Computed values

At the GLLB-SC level, Pb3Be3S2Se4 (Cm) shows a computed smallest direct gap of 2.435 eV. According to HSEsol, TaNbFe (Fmmm) has a DOS near E_F (about ±0.2 eV) of 0.557 states/eV per atom. At the DFT (r2SCAN) level, Fe2Pd3Pt2Ni (Amm2) (-4.5% uniaxial strain along [010]) shows a volume per atom of 13.7 A^3/atom. According to PBEsol+DMFT, orthorhombic AgPd3 (Cmmm) has a long-time d-shell moment in the paramagnet (maximum over sites) of 0.094 μB, a maximum instantaneous local moment of a d shell of 0.687 μB and a quasi-particle mass in units of the bare band mass of 1.185.